ScAl2Si in #119 by PBEsol => bulk modulus 97 GPa
MgCoZn12 in #12, neutral Co_Zn defect (site 2 of 4), 28-atom cell, from the pure elements by OFR2 (remark: doubtful: it includes the strain energy of another functional's geometry) => formation energy -0.1 eV
In4Se3S2 in #12, Si_In defect (next to 3 S and 3 Se), 1 in 12 by PBEsol => density of states within about 0.4 eV of the Fermi level 0.246 states/eV per atom
Ba2NiF6 in #164 by PET-OMat-S (machine-learned potential) => volume 15 Å³/atom
MgIr4(110) in #87, 4.3 Å film by LDA => density of states within about 0.2 eV of the Fermi level 1.022 states/eV per atom
Hf6RhSn2 in P-62m by MS0 => density of states within about 0.4 eV of the Fermi level 0.812 states/eV per atom
Ga4Al2N5P in #8, neutral V_Ga defect (site 1 of 4), 36-atom cell by r2SCAN => mean outward shift of the defect site's first shell of neighbours 0.182 Å, largest shift of a host atom 0.201 Å
Ti3CN2 in Cmcm, (010) surface, 12.7 Å film by PBEsol => calculated band gap 0.0 eV
perovskite YGaO3(001) in #62, 10.5 Å film by HSE06 => surface energy 1.4 J/m2
RbLi2AcBiSb in #12 by PBEsol (remark: doubtful) => static dielectric constant 20
ZrRhNiIn in F-43m, neutral Zr vacancy, 32-atom cell, from the pure elements by PBEsol (remark: doubtful) => formation energy 3.5 eV
Ru4Ir in #166 by PBEsol => density of states within about 0.2 eV of the Fermi level 0.982 states/eV per atom
Y6IrO12 in #148 by DD-PBE0 => calculated widest gap near the Fermi level 2.812 eV, calculated gap between filled and empty levels 2.210 eV, largest spin moment on one atom 1.452 μB
VAl12 in #204, Ga_Al defect, 1 in 24 by r²SCAN+SOC => density of states within about 0.4 eV of the Fermi level 0.496 states/eV per atom
A15 Nb3Pt in #223, Cu_Nb defect, 1 in 24 by PBEsol => density of states within about 0.4 eV of the Fermi level 0.964 states/eV per atom
Cr2WMoN4 in #156, Sn_Cr defect (site 2 of 4), 8.33% Sn by PBEsol (remark: doubtful) => lattice constant a 2.796 Å, lattice constant c 21.71 Å, mean distance from the doped site to its 6 nearest neighbours 2.205 Å, change in volume per atom 2.707 %
KIrF6(11-20) in #166, 15.2 Å film by LDA => calculated band gap 0.0 eV
PtPd3Ga4 in R3, In substituting for Pd, 1 in 12 by HSE06 (remark: doubtful) => substitution energy 1.9 eV
alpha-Y2Si2O7, neutral V_O defect (site 10 of 14), 44-atom cell by LDA => calculated widest gap near the Fermi level 3.391 eV, calculated gap between filled and empty levels 3.391 eV
NbWSSe3 in #31, P_S defect, 1 in 4 by r²SCAN+SOC => density of states within about 0.4 eV of the Fermi level 0.399 states/eV per atom
stannite-type Cu2ZnSnS4, copper-site vanadium, 1 in 8 by HSE06 (remark: doubtful: the moment doesn't fit the electron count, so bands are partly filled on this k-mesh) => calculated widest gap near the Fermi level 0.230 eV, calculated gap between filled and empty levels 0.000 eV, net spin moment of the cell 2.999 μB, largest spin moment on one atom 2.487 μB
Ba3Ag4Sn2 in C2/m by PBEsol => density of states within about 0.2 eV of the Fermi level 0.701 states/eV per atom, shear modulus (Hill average) 11.51 GPa, Young's modulus (Hill average) 31.38 GPa, Poisson's ratio (Hill average) 0.363, longitudinal speed of sound in a polycrystal 2.867 km/s, transverse speed of sound in a polycrystal 1.328 km/s
ScZr3In3, (0001) film, about 12 Å thick (on the ordered crystal's own axes), with Ga for the outermost In by PBEsol => density of states within about 0.2 eV of the Fermi level 0.943 states/eV per atom
SrZnCl4 in #15, In_Zn defect, 1 in 4 by WC => net spin moment of the cell 1 μB, largest spin moment on one atom 0.265 μB